First-principles data

| formula | symmetry | case | functional | typical d_NN(Ni–Ni) [Å] | typical distance d(Ni–Pd) to the closest Pd atom [Å] | typical distance d(Ni–Al) to the closest Al atom [Å] | typical d_NN(Pd–Pd) [Å] | typical distance d(Pd–Al) to the closest Al atom [Å] | typical d_NN(Al–Al) [Å] |
|---|---|---|---|---|---|---|---|---|---|
| nickel monoaluminide (NiAl) | Pm-3m | Pd randomly substituted for Ni, 25.0 per 100 lattice sites, or 50% of the Ni sites | PBEsol | 2.92 | 2.93 | 2.49 | 2.94 | 2.56 | 2.83 |